Simulation summary

r²SCAN predicts that monoclinic SrRuN3 [P2/m, #10] has an imaginary dielectric function ε2 (interband only) at 3 eV of 6.5 and an imaginary dielectric function ε2 (interband only) at 5 eV of 4.4.

r²SCAN predicts that rhombohedral Sc2GeN [R-3m, #166] has an imaginary dielectric function ε2 (interband only) at 0.5 eV of 29, an imaginary dielectric function ε2 (interband only) at 0.75 eV of 27, an imaginary dielectric function ε2 (interband only) at 1 eV of 26, an imaginary dielectric function ε2 (interband only) at 1.25 eV of 24, an imaginary dielectric function ε2 (interband only) at 1.5 eV of 22 and an imaginary dielectric function ε2 (interband only) at 2 eV of 17.